First-principles data

Crystal & Case & Theory & Remark & Weakening of adsorption relative to the clean surface (positive if weaker) [eV] \\
\hline
NH2NH adsorbed on the Mo(110) surface with 1.7 preadsorbed Cp ligands per nm² & 1.75 nm² cell & r2SCAN+rVV10//rev-vdW-DF2 & the same calculation in rev-vdW-DF2 missed its lab check on clean surfaces; the clean surface's cell may differ in width & 0.24 \\
ruthenium acetylacetonate Ru(acac)3 on ruthenium (0001) precovered with silicon at 15.7 atoms/nm² & 1.59 nm² cell, acac: acetylacetonate & RPBE//rev-vdW-DF2 & the same calculation in rev-vdW-DF2 missed its lab check on clean surfaces; the search may have missed a lower arrangement of the layer; it binds differently on the clean surface & -0.44 \\